Computed values

FeB-type TiSi (Pnma), -0.5% biaxial strain in the (001) plane
functional: r2SCAN+D3(BJ)
electronic DOS in a window of about ±0.2 eV centered on the Fermi energy: 0.268 states/eV per atom
ΔE vs. the undeformed cell: 0.839 meV/atom
avg. in-plane stress (+ = tension): -1.784 GPa

BaAgZnAs2 (I-4m2, no. 119), in the BaCuZnAs2 lattice
functional: DFT-r2SCAN
electronic DOS in a window of about ±0.2 eV centered on the Fermi energy: 0.375 states/eV per atom
direction-averaged ω_p: 3.832 eV
in-plane Drude plasma frequency: 3.789 eV
free-carrier plasma energy in the c direction: 3.916 eV
ρ × λ (directional average): 19.62 10⁻¹⁶ Ω m²
in-plane ρ_0 × λ (⊥ c): 19.46 10⁻¹⁶ Ω m²

TaNb3AsSb3 (Pmm2)
functional: DFT-PBEsol
electronic DOS in a window of about ±0.2 eV centered on the Fermi energy: 0.244 states/eV per atom
VRH shear modulus G: 67.76 GPa
Young's modulus (Voigt–Reuss–Hill average): 176.5 GPa
isotropic Poisson ratio (VRH): 0.302
longitudinal wave velocity of the polycrystalline aggregate: 5.039 km/s
transverse sound velocity v_t of the polycrystalline aggregate: 2.683 km/s

ScIr2Ga (Fm-3m, no. 225), +2% biaxial strain parallel to (110), zero out-of-plane strain
functional: DFT-HSE06
electronic DOS in a window of about ±0.2 eV centered on the Fermi energy: 0.074 states/eV per atom
ΔE vs. the undeformed cell: 17.89 meV/atom
avg. in-plane stress (+ = tension): 9.144 GPa

In3Au4Sn (Im-3m, no. 229)
functional: DFT (LDA)
electronic DOS in a window of about ±0.2 eV centered on the Fermi energy: 0.382 states/eV per atom

NbV5 (P-3m1, no. 164)
functional: TM
electronic DOS in a window of about ±0.2 eV centered on the Fermi energy: 1.640 states/eV per atom

Zr4InB2Se (P-6m2), on the lattice of Zr4InC2Se
functional: DFT-HSE06
electronic DOS in a window of about ±0.2 eV centered on the Fermi energy: 0.350 states/eV per atom

SnCd3STe3 (Pm, no. 6), in the SnGe3STe3 lattice
functional: DFT-r2SCAN
electronic DOS in a window of about ±0.2 eV centered on the Fermi energy: 0.151 states/eV per atom

Mn2RuSi (Pmmm)
functional: optB86b-vdW
remark: doubtful
electronic DOS in a window of about ±0.2 eV centered on the Fermi energy: 0.623 states/eV per atom
Fermi velocity averaged over the Fermi surface: 2.359 10⁵ m/s
spin polarisation of the electronic states near the Fermi level: 85.64 %
largest atomic spin magnetic moment: 2.680 μB

Ta3WCo2 (Fmm2, no. 42), -0.75% biaxial strain parallel to (001)
functional: r2SCAN+rVV10
electronic DOS in a window of about ±0.2 eV centered on the Fermi energy: 0.809 states/eV per atom
ΔE vs. the undeformed cell: 1.903 meV/atom
avg. in-plane stress (+ = tension): -2.701 GPa

HfZrNbTe6 (P3m1)
functional: vdW-DF3-opt2
electronic DOS in a window of about ±0.2 eV centered on the Fermi energy: 0.485 states/eV per atom

HfPbSe3Te (P3m1, no. 156), +0.8% biaxial strain parallel to (0001)
functional: HSE06+D3(BJ)
electronic DOS in a window of about ±0.2 eV centered on the Fermi energy: 0.100 states/eV per atom
ΔE vs. the undeformed cell: 1.245 meV/atom
avg. in-plane stress (+ = tension): 0.893 GPa

FeCuN (P4/nmm, no. 129), under 8 GPa pressure
functional: DFT (LDA)
electronic DOS in a window of about ±0.2 eV centered on the Fermi energy: 1.046 states/eV per atom
spin polarisation of the electronic states near the Fermi level: -42.93 %
largest atomic spin magnetic moment: 1.893 μB

CdSn4SeTe4 (I4mm)
functional: optB88-vdW
electronic DOS in a window of about ±0.2 eV centered on the Fermi energy: 0.086 states/eV per atom

PdNiAuIn (Pmmm), -1% biaxial strain in the (001) plane
functional: OFR2
electronic DOS in a window of about ±0.2 eV centered on the Fermi energy: 0.277 states/eV per atom
ΔE vs. the undeformed cell: 2.304 meV/atom
avg. in-plane stress (+ = tension): -2.295 GPa

Pd (palladium), +1.6% uniaxial deformation along [111]
functional: GW (G0W0@PBEsol)
electronic DOS in a window of about ±0.2 eV centered on the Fermi energy: 2.293 states/eV per atom
Fermi velocity averaged over the Fermi surface: 2.959 10⁵ m/s

RhPt3 (I4/mmm, no. 139)
functional: DFT-PBEsol
electronic DOS in a window of about ±0.2 eV centered on the Fermi energy: 1.841 states/eV per atom
Fermi velocity averaged over the Fermi surface: 3.604 10⁵ m/s
direction-averaged ω_p: 7.867 eV
in-plane Drude plasma frequency: 8.129 eV
free-carrier plasma energy in the c direction: 7.314 eV
ρ × λ (directional average): 3.611 10⁻¹⁶ Ω m²

Mg2PbGeBi4 (I-4)
functional: DFT-PBEsol
electronic DOS in a window of about ±0.2 eV centered on the Fermi energy: 0.103 states/eV per atom

MoPt3Al2 (P4/mmm, no. 123), in the MoRh3Al2 lattice
functional: DFT-r2SCAN
electronic DOS in a window of about ±0.2 eV centered on the Fermi energy: 0.587 states/eV per atom

SrPtPb3 (I4mm, no. 107), under 5 GPa pressure
functional: DFT-r2SCAN
electronic DOS in a window of about ±0.2 eV centered on the Fermi energy: 0.313 states/eV per atom

ordered AgZn0.5Cd0.5 (I-4m2, no. 119)
functional: DFT-PBEsol
electronic DOS in a window of about ±0.2 eV centered on the Fermi energy: 0.241 states/eV per atom
Fermi velocity averaged over the Fermi surface: 12.57 10⁵ m/s
elastic stiffness coefficient c11: 115.0 GPa
elastic stiffness coefficient c12: 116.7 GPa
elastic stiffness coefficient c13: 82.10 GPa
elastic stiffness coefficient c33: 130.3 GPa

Pb2HgSnSe4 (P2/m, no. 10)
functional: rVV10
electronic DOS in a window of about ±0.2 eV centered on the Fermi energy: 0.162 states/eV per atom

Ti2Sn (P6_3/mmc, no. 194), under 12 GPa pressure
functional: PBEsol+SOC
remark: doubtful: the average over energy may be far from the value at the Fermi level itself, and can even change the other way
electronic DOS in a window of about ±0.2 eV centered on the Fermi energy: 0.539 states/eV per atom

CdSe (P3121)
functional: BLYP
electronic DOS in a window of about ±0.2 eV centered on the Fermi energy: 0.029 states/eV per atom

Pr2Co3CuB4 (C222, no. 21)
functional: DFT-PBEsol
electronic DOS in a window of about ±0.2 eV centered on the Fermi energy: 1.597 states/eV per atom
spin polarisation of the electronic states near the Fermi level: 75.64 %
largest atomic spin magnetic moment: 1.859 μB

Mg2LaZn2 (I4/mmm, no. 139), -3% biaxial strain parallel to (110), zero out-of-plane strain
functional: TM
electronic DOS in a window of about ±0.2 eV centered on the Fermi energy: 0.848 states/eV per atom
ΔE vs. the undeformed cell: 19.12 meV/atom
avg. in-plane stress (+ = tension): -4.598 GPa

NiAs-type palladium monotelluride
functional: WC
electronic DOS in a window of about ±0.2 eV centered on the Fermi energy: 0.524 states/eV per atom
Fermi velocity averaged over the Fermi surface: 5.736 10⁵ m/s

ScAl2 (P6/mmm, no. 191)
functional: DFT-HSE06
electronic DOS in a window of about ±0.2 eV centered on the Fermi energy: 0.306 states/eV per atom
Fermi velocity averaged over the Fermi surface: 6.284 10⁵ m/s

HfWGe2Si2 (P4mm, no. 99)
functional: DFT-r2SCAN
electronic DOS in a window of about ±0.2 eV centered on the Fermi energy: 0.262 states/eV per atom
direction-averaged ω_p: 4.964 eV
in-plane Drude plasma frequency: 5.535 eV
free-carrier plasma energy in the c direction: 3.556 eV
ρ × λ (directional average): 15.82 10⁻¹⁶ Ω m²
in-plane ρ_0 × λ (⊥ c): 12.87 10⁻¹⁶ Ω m²

MgAgBi (P6_3mc, no. 186)
functional: DFT-r2SCAN
electronic DOS in a window of about ±0.2 eV centered on the Fermi energy: 0.197 states/eV per atom
VRH shear modulus G: 9.96 GPa
Young's modulus (Voigt–Reuss–Hill average): 28.10 GPa
elastic stiffness coefficient c11: 73.03 GPa
elastic stiffness coefficient c12: 55.87 GPa
elastic stiffness coefficient c13: 32.87 GPa

Ge3S2Se4 (P-3m1)
functional: rVV10
electronic DOS in a window of about ±0.2 eV centered on the Fermi energy: 0.295 states/eV per atom

D022 TaAl3 (I4/mmm), +2.25% shear strain between [100] and [001]
functional: OFR2
electronic DOS in a window of about ±0.2 eV centered on the Fermi energy: 0.160 states/eV per atom
Fermi velocity averaged over the Fermi surface: 3.225 10⁵ m/s
ΔE vs. the undeformed cell: 2.765 meV/atom
τ: 2.561 GPa